Calculated properties

At the DFT-r2SCAN level, the Siᵢ defect in Al₇BN₈ (space group Cm) (alloy with ordered site occupancies) (remark: the guest may have taken a host atom's site) shows a Bader charge of the Si atom in charge state +4 of 3.17 e. At the DFT-r2SCAN level, the Si(La) defect in rhombohedral LaAlO₃ (space group R3̄c) shows a Bader charge of the Si atom in charge state +1 of 3.25 e and a Bader charge of the Si atom in charge state -1 of 1.70 e. According to r²SCAN+rVV10, the Si(Sb) defect in Al₄Sb₃As (space group P4̄3m) (alloy with ordered site occupancies) has a Bader charge of the Si atom in charge state 0 of -2.14 e and a Bader charge of the Si atom in charge state -1 of -2.33 e. At the r²SCAN+rVV10 level, the Si(Se) defect in Ge₄SeS₃ (space group P1̄) (alloy with ordered site occupancies) shows a Bader charge of the Si atom in charge state +4 of 1.25 e, a Bader charge of the Si atom in charge state +2 of 0.95 e, a Bader charge of the Si atom in charge state +1 of 0.50 e, a Bader charge of the Si atom in charge state 0 of 0.01 e and a Bader charge of the Si atom in charge state -2 of -0.11 e.